Simulation summary

compound  method  resistance-area product [fΩ m²]
Σ5(310) GB in Rh  LDA (SIESTA, unrelaxed, basis: double-ζ polarised, transmission mesh ang: 130)  0.5322
(21-30) grain boundary in ruthenium containing a monovacancy at its compressed site  LDA (SIESTA, on a learned potential's structure, single-ζ)  0.5774
second variant of the (10-14) grain boundary in ruthenium with carbon occupying interstice 2 and the loosely packed host atom missing  r²SCAN (our DFT code, on a learned potential's structure)  0.6958
Σ13(510) boundary in molybdenum with carbon atoms occupying interstices 1 and 3  LDA (CP2K, unrelaxed, basis: double-ζ polarised)  0.8365
Σ5(310) Cu tilt boundary decorated with S at the open substitutional site  r²SCAN (our DFT code, on a learned potential's structure)  0.9028
(10-14) GB in Ru interstitially doped with O at positions 1 and 3  LDA (SIESTA, unrelaxed, basis: double-ζ polarised, transmission mesh ang: 130)  0.818
Σ9(114) grain boundary in Ir with its roomy atom taken out and its tight atom taken out, in a 2-fold cell  LDA (SIESTA, unrelaxed, minimal basis)  0.4319
Σ3(112) grain boundary in Ir with O at interstitial site 1  LDA (SIESTA, unrelaxed, minimal basis)  0.287
Σ5(310) W GB with B_i at site 1  LDA (CP2K, unrelaxed, minimal basis)  0.7068
a Σ11(113) grain boundary in Cu with Si in hole 1  r²SCAN (CP2K, on a learned potential's structure)  0.4015
Σ5(210) boundary of cobalt with its compressed atomic site left vacant  LDA (SIESTA, on a learned potential's structure, single-ζ)  0.5465
O-doped Cu Σ11(332) GB (interstitial site 1)  LDA (SIESTA, unrelaxed, basis: double-ζ polarised, transmission mesh ang: 130)  0.4747